First-principles data

AuTe2I (space group Pmma), -1.6% uniaxial strain along [010] by DFT (PBEsol) (remark: doubtful) -> density of electronic states g(E) within roughly 0.2 eV on either side of the Fermi level 0.105 states/eV per atom